Simulation summary

Compound; Case; Method; ⁹¹Zr quadrupole coupling constant CQ [MHz]; Local spin population from Voronoi analysis [electrons]
monoclinic zirconium(IV) oxide; Ge_Zr-Ge_Zr associate, charge +1, spin 1/2, about Ci symmetry, nucleus: Zr with 7 O at 2.02 to 2.72 Å, 2.72 Å from the atom with the most spin, mean of 2 alike; r2SCAN on HSE06 geometries; -56.2; -0.002